Calculated properties

HSE06 hybrid DFT gives S(P) (site 2 of 3) in monoclinic GaAlNP (Cm, monoclinic) (sublattice concentration 1/9) a computed widest gap near the Fermi level of 0.915 eV and a computed gap between filled and empty levels of 0.000 eV. GW (G0W0 from r2SCAN) predicts that tetragonal cadmium tin selenide Cd2SnSe4 (I-42m, tetragonal) has a computed widest gap near the Fermi level of 2.075 eV and a computed gap between filled and empty levels of 2.075 eV. HSE06+D3(BJ) gives ZrICl (C2/m) a computed widest gap near the Fermi level of 1.056 eV and a computed gap between filled and empty levels of 1.056 eV. r2SCAN meta-GGA predicts that B substituting for Si in K3SiTe3 (C2/m) (1 in 4) has a lattice constant a of 9.703 Å, a lattice constant b of 13.61 Å, a lattice constant c of 8.953 Å, a mean distance from the doped site to its 4 nearest neighbours of 2.238 Å and a change in volume per atom of -1.311 %. r2SCAN+D3(BJ) gives trigonal hafnium titanium telluride HfTi2Te6 (P-31m, trigonal) a volume of 28 Å³/atom. r2SCAN meta-GGA predicts that Bi(Te) (next to 2 Cd and 2 Zn) in tetragonal cadmium zinc telluride CdZn3Te4 (P-4m2, tetragonal) (sublattice concentration 1/16) (remark: doubtful) has a substitution energy of 1.9 eV. DFT-LDA predicts that AlIn2Ga3PAs5 (R3) has a computed band gap of 0.2 eV. r2SCAN meta-GGA gives a tetragonal Rh-Ni-Cu compound RhNi4Cu4(001) slab (I4/mmm, tetragonal) (film 3.5 angstroms in thickness) a density of states within about 0.2 eV of the Fermi level of 0.849 states/eV per atom, a spin polarisation near the Fermi level of -55.84 % and a largest spin moment on one atom of 0.796 μB. DFT-LDA gives Ta(Nb) (site 1 of 2) in orthorhombic hafnium niobium carbide HfNb3C4 (Cmmm, orthorhombic) (sublattice concentration 1/12) a density of states within about 0.4 eV of the Fermi level of 0.332 states/eV per atom. DFT (PBEsol) predicts that Ca substituting for Sr in Sr2Pd3GaGe4 (C222) (1 in 6) has a substitution energy of 0.1 eV. vdW-DF2 gives hexagonal Ca-La-Au compound CaLa2Au6 (P6/mmm, hexagonal) (remark: doubtful: it includes the strain energy of another functional's geometry) a formation energy of -0.8 eV/atom. rVV10 gives neutral Ga(Se) (site 2 of 4) in trigonal Ga8TeSe4S3 (P3m1, trigonal) (48-atom supercell) (remark: doubtful: the moment doesn't fit the electron count, so bands are partly filled on this k-mesh) a net spin moment of the cell of 0.636 μB and a largest spin moment on one atom of 0.086 μB. r2SCAN meta-GGA predicts that a wurtzite cadmium monoxide(11-20) slab (film 5.4 angstroms in thickness) (remark: doubtful: it includes the strain energy of another functional's geometry) has a surface energy of 1.0 J/m2. In experiments on CdO (Fm-3m), the mean surface energy is 0.5 J/m² (rough surface enthalpy from heat of dissolution of powder, heat of solution calorimetry). r2SCAN meta-GGA predicts that the (001) surface of Fe2PdNi6 (C2/m) (14.3 Å film) has a work function of 4.4 eV. GW (G0W0 from r2SCAN) predicts that tetragonal barium bismuth oxide Ba5Bi2O2 (P4/mmm, tetragonal) has a computed widest gap near the Fermi level of 0.724 eV and a computed gap between filled and empty levels of 0.724 eV. HSE06 hybrid DFT gives a tetragonal strontium lanthanum telluride SrLa4Te5(100) slab (I4/mmm, tetragonal) (film 4.5 angstroms in thickness) a computed band gap of 0.0 eV. r2SCAN meta-GGA gives Co2NiAu6Ga6 (R3) a formation energy of 0.0 eV/atom. PBEsol+D3(BJ) gives monoclinic dibarium trisilicate (Ba2Si3O8) (P2_1/c, monoclinic) a computed band gap of 4.6 eV. BEEF-vdW gives L12 TaRh3 (Pm-3m) a density of states within about 0.4 eV of the Fermi level of 0.626 states/eV per atom. DFT (PBEsol) gives tetragonal La-Zn-In compound La2ZnIn (P4/mmm, tetragonal) a lowest optical phonon at the zone centre (negative if imaginary) of 81.53 cm⁻¹. DFT (PBEsol) predicts that hexagonal Mg-Y-Sc compound Mg3YSc3 (P6_3/m, hexagonal) has a lowest optical phonon at the zone centre (negative if imaginary) of 61.79 cm⁻¹. r2SCAN meta-GGA predicts that hexagonal barium palladium telluride BaPdTe (P-6m2, hexagonal) has a lattice constant a of 4.723 Å and a lattice constant c of 13.72 Å. HSE06 hybrid DFT gives Se(Br) (next to 2 Ca and 1 Mn) in a sheet of calcium manganese bromide Ca2MnBr6 (sublattice concentration 1/18) an ionization energy of 7.2 eV. B1WC predicts that monoclinic Cs2K2Na4Te3Se (Pm, monoclinic) (remark: doubtful: it includes the strain energy of another functional's geometry) has an energy of mixing from CsKNa2Te2 and CsKNa2Se2 in the P21/m structure of 10.04 meV/atom.